Simulation summary

monoclinic P21/c ZrO₂ doped with 6.25% Sn on the cation sites, coherent with the (111) plane of the polar phase at 0% biaxial strain, in its own most stable orientation, one SQS supercell (Zr₃₀Sn₂O₆₄)
functional: r2SCAN+rVV10
remark: the monoclinic phase is strongly distorted
mean Bader charge of Sn: 2.59 e
mean Bader charge of Zr: 2.69 e
mean Bader charge of O: -1.34 e